1. Hf3Al (space group P63/mmc): DFT (r2SCAN) volume 20.3 Å^3/atom
2. CaNb2O6 (space group Pbcn): hybrid DFT (HSE06) computed direct band gap 5.54 eV, density 4.71 g cm⁻³, energy relative to competing phases -34 meV/atom [experiment: density = 4.72 g/cm³]
3. Hf₄ON (space group P2/m), (101) face: r²SCAN+rVV10 surface energy 2.43 J/m2
4. MgSbF5 (space group P21/c): hybrid DFT (HSE06) magnetic moment 0.00 μB/atom